1. monoclinic NpPdCd2O6 [C2/m, No. 12]: HSE06 calculated least direct gap 2.48 eV
2. BaPdCm2O5 [P4/mbm]: HSE06 calculated least direct gap 3.78 eV, calculated band gap with spin-orbit coupling 3.41 eV
3. orthorhombic Fe2MgO5 [Cmcm, No. 63]: r2SCAN+U calculated least direct gap 0.43 eV
4. KBa3NbO6 [R-3c]: r2SCAN calculated least direct gap 3.73 eV
5. Ca6GaN5 [P63/mcm]: GW (G0W0 from r2SCAN) calculated least direct gap 2.03 eV, quasiparticle weight at valence top 0.72, quasiparticle weight at conduction bottom 0.80, calculated band gap with spin-orbit coupling 1.77 eV, calculated least direct gap with spin-orbit coupling 2.03 eV
6. triclinic V5Pr4Si4O22 [P-1, No. 2]: HSE06 (remark: 4f levels left out) calculated least direct gap 1.31 eV
7. orthorhombic C17H12Mn2O5 [Pmn21, No. 31]: r2SCAN+rVV10 calculated least direct gap 2.41 eV
8. monoclinic WSn3O6 [C2/c, No. 15]: HSE06 calculated least direct gap 2.66 eV, calculated band gap with spin-orbit coupling 2.64 eV, calculated least direct gap with spin-orbit coupling 2.64 eV
9. orthorhombic CsH3 [Cmcm, No. 63]: HSE06 calculated least direct gap 3.92 eV, calculated band gap with spin-orbit coupling 3.89 eV
10. orthorhombic VZrKF7 [Pnna, No. 52]: HSE06 calculated least direct gap 3.43 eV
11. monoclinic Cs3H3P2O8 [Cm, No. 8]: HSE06 calculated least direct gap 6.55 eV, calculated band gap with spin-orbit coupling 6.56 eV
12. monoclinic YTmRb2S4 [P2/m, No. 10]: HSE06 (remark: 4f levels left out) calculated least direct gap 3.24 eV
13. monoclinic C7H10N2O6 [C2/c, No. 15]: HSE06 calculated least direct gap 6.39 eV, calculated band gap with spin-orbit coupling 6.34 eV
14. monoclinic AgGe2AsSe6 [C2/c, No. 15]: HSE06 calculated least direct gap 1.63 eV, calculated band gap with spin-orbit coupling 1.47 eV
15. C7H6CuN4 [Cmcm]: HSE06 calculated least direct gap 3.78 eV
16. tetragonal NbFrF6 [P42/mcm, No. 132]: HSE06 calculated least direct gap 7.60 eV, calculated band gap with spin-orbit coupling 7.03 eV, calculated least direct gap with spin-orbit coupling 7.05 eV
17. monoclinic Al4Gd2Sr6O15 [C2, No. 5]: r2SCAN calculated least direct gap 4.74 eV
18. orthorhombic Ta2CoCaN4 [Cmcm, No. 63]: HSE06 calculated least direct gap 0.24 eV
19. rhombohedral Zn2Ag2KCl7 [R32, No. 155]: HSE06 calculated least direct gap 4.61 eV, calculated band gap with spin-orbit coupling 4.52 eV
20. tetragonal VAlO4 [I-4, No. 82]: HSE06 calculated least direct gap 5.18 eV, calculated band gap with spin-orbit coupling 5.02 eV
21. tetragonal TaN [I41md, No. 109]: HSE06 calculated least direct gap 1.42 eV, calculated band gap with spin-orbit coupling 0.75 eV, calculated least direct gap with spin-orbit coupling 0.96 eV [observed: TaN (ε, hexagonal, P-62m): band gap 0 eV (a metal, no gap)]
22. tetragonal CaAtF [P4/nmm, No. 129]: HSE06 calculated least direct gap 4.14 eV, calculated band gap with spin-orbit coupling 3.19 eV, calculated least direct gap with spin-orbit coupling 3.19 eV
23. monoclinic MoSr2Na3O6 [C2/m, No. 12]: r2SCAN+U calculated least direct gap 1.42 eV
24. orthorhombic ZrAs2O7 [Pnnm, No. 58]: HSE06 calculated least direct gap 5.58 eV, calculated band gap with spin-orbit coupling 5.58 eV
25. RbLa2C6O6N6Cl [P63/m]: r2SCAN calculated least direct gap 4.86 eV
26. tetragonal In3CuP2S2 [P-4m2, No. 115]: HSE06 calculated least direct gap 1.02 eV, calculated band gap with spin-orbit coupling 1.02 eV, calculated least direct gap with spin-orbit coupling 1.02 eV
27. trigonal Y6Ge3S14 [P3, No. 143]: HSE06 calculated least direct gap 2.11 eV, calculated band gap with spin-orbit coupling 1.98 eV
28. monoclinic Th2PbRb2Te6 [C2/m, No. 12]: HSE06 calculated least direct gap 2.68 eV, calculated band gap with spin-orbit coupling 2.34 eV, calculated least direct gap with spin-orbit coupling 2.54 eV
29. orthorhombic CrPdRb2S4 [Fddd, No. 70]: HSE06 calculated least direct gap 1.28 eV, calculated band gap with spin-orbit coupling 1.13 eV
30. trigonal ZnAg2Rb3F9 [P-3m1, No. 164]: r2SCAN calculated least direct gap 0.15 eV
31. tetragonal ReCs2I5Br [I4mm, No. 107]: HSE06 calculated least direct gap 2.13 eV
32. orthorhombic Ti2Cs3Br9 [Cmc21, No. 36]: HSE06 calculated least direct gap 2.31 eV